Computed values

Crystal	Symmetry	System	Method	Remark	Mass enhancement m*/m
tetragonal Ir3 La2 Ni1 P4	P-4m2	[110], [001] shear strain component = +3.6%	PBEsol+DMFT	doubtful: the cells may differ in a second way, such as a distortion that only some of them made, so their differences needn't come from the stated change	1.090
VRuIrSi3	Pmm2	-	PBEsol+DMFT	doubtful: differences from other cells or methods may come from unequal k-meshes, smearings or other settings	1.160